Compound, Space group, Method, Calculated minimum direct band gap [eV]
Pb2BiTaO6, #87, DFT-LDA, 1.735